DFT results

crystal  functional  barrier height for holes going from ZnO to GaS [eV]  barrier height for electrons going from GaS to ZnO [eV]
hexagonal ZnO(10-10)/hexagonal GaS(0001) heterojunction  r2SCAN+rVV10 with HSE06 band edges  -0.702  -0.457